DFT results

| compound | space group | method | remark | energy difference ΔE with respect to the Fmm2 ordered configuration [meV per atom] |
|---|---|---|---|---|
| ScMo2AlIn3 | Cm | HSE | doubtful: it includes the strain energy of another functional's geometry | 0.563 |